{"compound": "fluorinated (-111) face of monoclinic-phase HfO2 carrying 18.3 fluorine atoms per square nanometer", "system": "surface F atom (bonded to 2 Hf; 3.0 Å below the adsorbate-free surface's top heavy atom) beside intact adsorbed ZrCp(NMe2)3, coverage 0.76 per nm²", "method": "PBEsol ΔSCF on r2SCAN+rVV10 geometries", "remark": "its lab check passed, but had no case like this; the surface is metastable, as it has a lower form; partly dissociated, with a bond stretched by over 18%; a bond of the surface opens", "binding energy E_b of the fluorine 1s level with respect to the vacuum level of the surface without adsorbates (calibrated to one measured line) [eV]": 693.08}